r2SCAN meta-GGA run on 2H-tungsten(IV) selenide (remark: the highest of several in any direction) finished: ω_LO(Γ) = 307 cm⁻¹
revPBE run on orthoferrite YFO (remark: the highest of several in any direction) finished: ω_LO(Γ) = 544 cm⁻¹
PBE+D3 run on delafossite copper(I) gallium oxide (remark: the highest of several in any direction) finished: ω_LO(Γ) = 727 cm⁻¹
DFT-LDA run on caesium sulphate in Pnma (remark: the highest of several in any direction) finished: ω_LO(Γ) = 1154 cm⁻¹
HSEsol run on tetragonal BiOBr in P4/nmm (remark: the highest of several in any direction) finished: ω_LO(Γ) = 547 cm⁻¹
PBE0 run on zircon-type lutetium vanadate in I41/amd (remark: the highest of several in any direction) finished: ω_LO(Γ) = 996 cm⁻¹
BLYP run on CdI2-type zirconium(IV) selenide (remark: it relaxed far from the starting structure; the highest of several in any direction) finished: ω_LO(Γ) = 235 cm⁻¹
HSEsol run on perovskite YTiO3 (remark: the highest of several in any direction) finished: ω_LO(Γ) = 700 cm⁻¹
r2SCAN+D3 run on perovskite potassium trifluorocuprate(II) in I4/mcm (remark: the highest of several in any direction; with HSE06's ε∞) finished: ω_LO(Γ) = 574 cm⁻¹
revPBE run on trippkeite copper(II) metaarsenite (remark: it relaxed far from the starting structure; the highest of several in any direction) finished: ω_LO(Γ) = 725 cm⁻¹
r2SCAN+D4 run on xenotime yttrium(III) phosphate in I41/amd (remark: the highest of several in any direction) finished: ω_LO(Γ) = 1190 cm⁻¹
r2SCANh run on LiYF4 in I41/a (remark: the highest of several in any direction) finished: ω_LO(Γ) = 591 cm⁻¹
DFT (PBEsol) run on stibnite Sb2S3 in Pnma (remark: the highest of several in any direction) finished: ω_LO(Γ) = 325 cm⁻¹
HSEsol run on rutile zinc(II) fluoride in P42/mnm (remark: the highest of several in any direction) finished: ω_LO(Γ) = 514 cm⁻¹
r2SCAN0 run on zinc tungsten oxide in P2/c (remark: the highest of several in any direction) finished: ω_LO(Γ) = 949 cm⁻¹
r2SCANh run on pyrochlore Y2Ti2O7 in Fd-3m (remark: the highest of several) finished: ω_LO(Γ) = 749 cm⁻¹
RPBE run on ZrSnS3 in Pnma (remark: it relaxed far from the starting structure; the highest of several in any direction) finished: ω_LO(Γ) = 315 cm⁻¹
r2SCAN meta-GGA run on cryolite-type potassium hexafluoroyttrate in P21/c (remark: the highest of several in any direction) finished: ω_LO(Γ) = 470 cm⁻¹
optB88-vdW run on rock-salt europium monosulfide in Fm-3m (remark: the same as its TO mode, since it is a metal in this method) finished: ω_LO(Γ) = 206 cm⁻¹ [expt.: zone-centre LO phonon 278 cm⁻¹ (cubic, 2 K, IR measurement)]
HSE06+D3 run on TbMnO3 in Pnma (remark: the highest of several in any direction) finished: ω_LO(Γ) = 751 cm⁻¹
revPBE+D3 run on geikielite (MgTiO3) in R-3 (remark: the highest of several in any direction) finished: ω_LO(Γ) = 800 cm⁻¹
r2SCAN meta-GGA run on orthorhombic aluminium tungstate (remark: the highest of several in any direction) finished: ω_LO(Γ) = 1059 cm⁻¹
r2SCAN meta-GGA run on double perovskite barium magnesium tungstate in Fm-3m (remark: the highest of several) finished: ω_LO(Γ) = 702 cm⁻¹
r2SCAN+D4 run on LaVO4 in P21/c (remark: the highest of several in any direction) finished: ω_LO(Γ) = 948 cm⁻¹